crystal  symmetry  system  method  remark  result  lab value
TaRuCo  P63/mmc  -  r2SCAN+rVV10  -  density of states within about 0.2 eV of the Fermi level 0.594 states/eV per atom  -
NiSiGe  F-43m  -  optB88-vdW  without LO-TO splitting  top optical phonon 244 cm⁻¹  -
Ti4Zn3  P6/mmm  -  PBEsol  doubtful  resistivity from phonons at 300 K (in the basal plane) 53.19 μΩ cm; resistivity from phonons at 300 K (along c) 45.94 μΩ cm; electron-phonon coupling constant λ 0.719; electrons' mean free path at 300 K 1.963 nm  -
Ta4FeCo  I422  -  AM05  -  volume 15 Å³ per atom  -
Nb6MoW3  Amm2  -  PET-OMAD-S (machine-learned potential)  -  energy of formation 0.0 eV per atom  -
CoCu7  Fm-3m  -  HSE06  not the ground state  density of states within about 0.2 eV of the Fermi level 0.244 states/eV per atom; spin polarisation near the Fermi level 1.39 %; largest spin moment on one atom 2.050 μB  -
SrGeF6  Fm-3m  +2.4% (111) biaxial strain, out-of-plane dimension fixed  PBEsol  -  static permittivity 5  -
BiInSe3  P21/m  -  PBEsol  doubtful  static permittivity 39  -
K2CdTe2  Ibam  -  r2SCAN  -  volume 39 Å³ per atom  -
chalcopyrite AgInS2  -  -  MVS  -  calculated band gap 1.3 eV  band gap = 1.9 eV (chalcopyrite)
Au3TaSeTe3  R3m  -  r2SCAN  -  hole mass (harmonic mean over directions) 0.313 m_e  -
CdZn2Se2Te  P3m1  -  PET-OMAD-S (machine-learned potential)  without LO-TO splitting  top optical phonon 213 cm⁻¹  -
Ge5SSe3Te  R3m  -1% (0001) biaxial strain  PET-OMAD-S (machine-learned potential)  without LO-TO splitting  top optical phonon 250 cm⁻¹  -
Ti4AlGe  I422  -  r2SCAN  -  lowest optical phonon at the zone centre (negative if imaginary) 116.0 cm⁻¹  -
RbInO2  R-3m  uniaxial [0001] strain of -1.5%  r2SCAN  -  energy relative to the unstrained cell 1.920 meV/atom; uniaxial stress, positive in tension -2.424 GPa  -
SO2  Aea2  -  r2SCAN+D3(BJ)  -  calculated band gap 2.9 eV  -
Sn2SeS3  R-3m  -  r2SCAN+rVV10  -  volume 24 Å³ per atom  -
KNaLiSb  R3m  -  r2SCAN  -  energy of formation -0.6 eV per atom  -
BaGa2S2Se2  Cccm  on the lattice of BaAl2S2Se2  HSE06  -  calculated band gap 3.2 eV  -
Mg3Pd2Cu  P4/mmm  -  r2SCAN  -  energy of formation -0.5 eV per atom  -
La2ZnIn3  Cm  -  r2SCAN  -  calculated band gap 0.0 eV  -
In2AgSn2  P-3m1  -  PET-OMAD-S (machine-learned potential)  without LO-TO splitting  top optical phonon 134 cm⁻¹  -
Ge2Si3C3  Pm  -  r2SCAN  -  lowest optical phonon at the zone centre (negative if imaginary) 122.8 cm⁻¹  -
PbGaAlS4  P4/nbm  -  MACE-MPA-0 (machine-learned potential)  -  volume 24 Å³ per atom  -
TiIrRhPb  I-4m2  -  HSE06  -  elastic constant C33 364.3 GPa; elastic constant C44 78.89 GPa; Poisson's ratio (Hill average) 0.322; longitudinal speed of sound in a polycrystal 4.786 km/s; transverse speed of sound in a polycrystal 2.452 km/s; elastic Debye temperature 324.2 K  -
Mg2CdHgTe4  P3m1  -  LDA  -  volume 33 Å³ per atom  -
Al5N2Sb3  Imm2  -  PET-OMat-S (machine-learned potential)  without LO-TO splitting  top optical phonon 630 cm⁻¹  -
SrMnRhAs2  F222  -  r2SCAN  -  density of states within about 0.4 eV of the Fermi level 0.470 states/eV per atom; shear modulus (Hill average) 27.54 GPa; Young's modulus (Hill average) 72.29 GPa; largest spin moment on one atom 3.673 μB; Poisson's ratio (Hill average) 0.313; longitudinal speed of sound in a polycrystal 3.953 km/s  -
pseudobrookite-type MgTi2O5  -  -  HISS  -  calculated band gap 5.3 eV  band gap = 3.4 eV (pseudobrookite)
Ta3Mo2Rh  P4/mmm  -  PBEsol  -  resistivity times mean free path, ρλ (in the basal plane) 10.80 10⁻¹⁶ Ω m²; resistivity times mean free path, ρλ (along c) 17.95 10⁻¹⁶ Ω m²; Poisson's ratio (Hill average) 0.357; longitudinal speed of sound in a polycrystal 4.954 km/s; transverse speed of sound in a polycrystal 2.336 km/s; elastic Debye temperature 309.8 K  -
Ti2Sn3C5  P3m1  -  PBEsol  -  elastic constant C13 88.41 GPa; elastic constant C33 204.7 GPa; elastic constant C44 75.56 GPa; Poisson's ratio (Hill average) 0.288; longitudinal speed of sound in a polycrystal 6.414 km/s; transverse speed of sound in a polycrystal 3.498 km/s  -
YScCu2Ge2  P3m1  at the lattice parameters of YScAu2Ge2  r2SCAN  without LO-TO splitting  top optical phonon 223 cm⁻¹  -